diamond cubic silicon in Fd-3m, B_Si-S_Si associate, charge +1, C3v symmetry, atom: the defect's S, with 3 Si as neighbours
functional: r2SCAN meta-GGA
on-site IFC along the stiffest principal axis (rest of the lattice fixed): 8.80 eV/Å²
middle eigenvalue of the on-site force-constant matrix with all other atoms held fixed: 8.69 eV/Å²
smallest eigenvalue of the on-site force-constant matrix with all other atoms held fixed: 5.02 eV/Å²

α-quartz SiO2 in P3221, As on Si's site next to F on O's site, charge -1, spin 1/2, about C1 symmetry
functional: PBEsol on HSE06 geometries
remark: this charge is never the stable one
total net spin on arsenic atoms: 0.65 electrons
total net spin on fluorine atoms: 0.03 electrons
total net spin on oxygen atoms: 0.30 electrons
total net spin on silicon atoms: 0.02 electrons

the gas-phase ion-pair formation e⁻ + CrOCl2 → CrOCl⁺ + Cl⁻ + e⁻
functional: B2GP-PLYP-D3(BJ)//ωB97X-D3(BJ)
remark: not checked against measurements; spin-contaminated; a ground state's spin is unsure
0 K thermochemical threshold energy: 9.63 eV

AlN in P63mc, ordered alloy with B on 1 of 6 Al sites, wurtzite structure, neutral Al5BN6 cell of symmetry P31m, in tension along [0001], other stresses relaxed
functional: r2SCAN meta-GGA
remark: past the peak, where the crystal may have given way
transverse strain ε⊥ orthogonal to [2-1-10] and the load under an applied tensile strain of 9.1%: -1.3 %

amorphous InGaZnO4 (a-InGaZnO4), H atom (of a hydroxyl; nearest O at 0.985 and 1.75 Å; its O has In at 2.13 Å (which has 5 O), In at 2.17 Å (6 O)) at an O vacancy holding two H (charge 0; as one H on metal and a hydroxyl; the missing O was bonded to 3 In; nearest metals In at 2.0 Å, In at 2.1 Å, In at 2.3 Å, Zn at 3.0 Å and Zn at 3.2 Å)
functional: LAK on r2SCAN geometries
remark: such values missed their lab check, which had only other elements; a learned potential made the glass; it may ionize in a larger cell; includes a lasting rearrangement of the glass
²H NMR quadrupolar coupling parameter C_Q: 0.227 MHz
asymmetry parameter η of the electric field gradient tensor: 0.03

gas-phase reaction SbH2(NMe2) → SbH2 + NMe2
functional: a collision-limit estimate on ωB97M-V//PBE0-D3(BJ)
remark: not checked against measurements
upper bound on log10(k∞/s⁻¹) at 200 °C: -3.5
upper bound on log10(k∞/s⁻¹) at 300 °C: 0.3
upper bound on log10(k∞/s⁻¹) at 400 °C: 2.9

hexagonal zinc oxide (ZnO) in P6_3mc, inversion boundary (IDB* model) with (10-10) boundary plane
functional: PBEsol on r2SCAN geometries
remark: not checked against measurements
planar fault energy: 163 mJ/m²

monoclinic HfO2 in P21/c, Al on Hf's site, net spin 2 μB at charge +1 and 1 μB at charge 0
functional: r2SCAN meta-GGA
remark: the same atoms are lower as another defect; one charge would lose its carrier to a band; from an extrapolated curve; such values missed their lab check
ΔE_rel at q = +1, initial geometry q = 0: 0.54 eV
Huang–Rhys factor in charge state +1, starting from the geometry of charge state 0: 15

amorphous Si3N4 film surface with NH2 and NH site densities of 4.3 and 4.3 nm⁻², respectively, reaction N-H* + SiMe3(NMe2) → N-SiMe3* + HNMe2 (SiMe3(NMe2) = (dimethylamino)trimethylsilane), 1.16 nm² cell
functional: HSE06-D3(BJ)//r2SCAN+rVV10
remark: r2SCAN+rVV10 missed its lab check on barriers; its edge-sharing tetrahedra may be unusually reactive; one patch of a glass that a learned potential made; the slab has a lower form
ETS − EIS, with the adsorbed state as initial state (IS): 1.37 eV
ΔETS (vs. separated reactants): 0.61 eV

gas-phase reaction AsH2(OEt) → AsH2(OH) + C2H4
functional: transition-state theory on r2SCAN-D4//PBE0-D3(BJ)
remark: not checked against measurements
log10(k∞/s⁻¹) at 200 °C: -12.6
log10(k∞/s⁻¹) at 300 °C: -7.9
log10(k∞/s⁻¹) at 400 °C: -4.6

reaction TiCpCl3* + H* → TiCl3* + CpH* on N/Ti-terminated TiN(100)
functional: harmonic transition-state theory on RPBE//rev-vdW-DF2
remark: the saddle is only one stage's, and another may be higher; DFT didn't follow the whole path
log10 of the backward rate constant in site⁻¹ s⁻¹ at 300 °C and unit coverages: 11.6

gaseous NHCl⁻, singlet, anion of: chlorohydridonitrogen
functional: ωB97X-D3(BJ)
d(N–H): 1.027 Å
d(N–Cl): 1.807 Å
bond angle ∠(Cl–N–H): 98 °

thermal ALD cycle RhH(PF3)4 / purge / H2O / purge for Rh on Rh(111), doses: 10 Pa for 2 s then 100 Pa for 10 s, with 5 s purges
functional: a mean-field microkinetic model on rev-vdW-DF2 (worse than guessing on published processes)
remark: this model missed its lab check; no growth of Rh, with solid Rh2P favoured; that may be false, as this functional puts deposition too far uphill
net Rh loading per cycle at T = 100 °C: 0.055 atoms/nm²

the gas-phase ion-pair formation e⁻ + MgH(NH2) → MgH⁺ + NH2⁻ + e⁻
functional: PBE0-D3(BJ)//ωB97X-D3(BJ)
remark: not checked against measurements
0 K thermochemical threshold energy: 9.94 eV

the aqueous cleavage of the In-As bond of InCl2(H2O)-AsH2 (a cluster model of InAs) by HBr, 3 further explicit waters, etchant at 1 mol/L, its parts already together, a path on which the metal first binds the new group
functional: PBE0-D3(BJ)/SMD//B3LYP-D4
remark: this method missed its lab check; the metal has fewer neighbors than in many solids, so may react far more easily than its film; the metal may hold too few waters; ωB97M-V's barriers on metals are below measured ones
Δ‡G at 25 °C (greatest increase from the reactants or any preceding local minimum): 46.2 kJ mol⁻¹
common logarithm of the transition-state theory (TST) rate per bond per second with 1 molar pre-associated etchant at 25 °C: 4.7

gas-phase reaction Sn(tBu)(NMe2)3 + H2O → Sn(NMe2)3(OH) + isobutane
functional: PBE0-D3(BJ)
remark: not checked against measurements
enthalpy of reaction at 298 K: -45.9 kJ mol⁻¹
reaction entropy change at 298 K, 1 bar: 38 J/(mol K)